Computed values

compound	symmetry	case	theory	remark	result
ZrTiSi4	P21/m	Ta substituting for Zr, 1 in 4	PBE	-	lattice constant a 7.200 Å; lattice constant b 3.624 Å; lattice constant c 7.281 Å; mean distance from the doped site to its 10 nearest neighbours 2.755 Å; change in volume per atom -1.706 %
Hf3Se5Te	R3	-	HSE06@PBE	-	theoretical band gap 0.8 eV
InCuBaH6(110) surface	F-43m	10.8 Å thick film	PBE	-	work function 3.8 eV
GaAl2Sb3	Imm2	(100) surface, 8.7 Å film	PET-OMAD-S (machine-learned potential)	-	surface energy 0.6 J/m²
AlInSb2	P3m1	Ga-for-Al substitution, -1% (0001) epitaxial strain, dopant fraction 1/9	PBEsol	-	lattice constant a 4.425 Å; lattice constant c 7.392 Å; mean distance from the doped site to its 4 nearest neighbours 2.672 Å; change in volume per atom -0.038 %
Al2NiLi(110) surface	Fm-3m	8.3 Å thick film	PBE	-	surface energy 1.2 J/m²
CSn7	P-43m	-	PBEsol	-	density of states within about 0.4 eV of the Fermi level 0.361 states/eV per atom
Tl2O	-	atomically thin sheet	r2SCAN+D3(BJ)-ATM	-	electron affinity 3.8 eV
RbGaF4	I-4m2	-	PET-MAD-S 1.6 (machine-learned potential)	-	formation energy -2.9 eV per atom
4H-SiC	P63mc	Al-for-Si substitution (site 1 of 2), 1 of 16 replaced	PBE+D3	doubtful: it includes the strain energy of another functional's geometry	substitution energy 1.7 eV
Ca2CuO3	Immm	(001) surface, 6.0 Å film	PBEsol	-	surface energy 0.9 J/m²
Au5Mn2(100) surface	C2/m	9.0 Å thick film	LDA	-	work function 4.9 eV
ZnCuO2(11-20) surface	P3m1	9.6 Å thick film	PBE+U	-	density of states within about 0.2 eV of the Fermi level 0.593 states/eV per atom
ZnCdAl4O8	F-43m	-	AM05	-	highest zone-centre vibration of the computed cell 810.0 cm⁻¹; energy of mixing from CdAl2O4 and ZnAl2O4 in the Fd-3m structure 17.08 meV/atom
Mo3NbS5Se3	P3m1	neutral Se vacancy defect (site 1 of 3), 36-atom cell, μ_i = μ_i(pure element)	PET-MAD-S 1.6 (machine-learned potential)	doubtful: it includes the strain energy of another functional's geometry	formation energy 2.4 eV
WGe2(110) surface	I4/mmm	7.0 Å thick film	RPBE	-	density of states within about 0.2 eV of the Fermi level 0.594 states/eV per atom